DFT (PBEsol) run on In2GaAl3Sb3As3 [Cm] finished: formation enthalpy = -0.16 eV per atom
MACE-MPA-0 (machine-learned potential) run on Al3Cu3AgPt5 [P2/m] finished: formation enthalpy = -0.60 eV per atom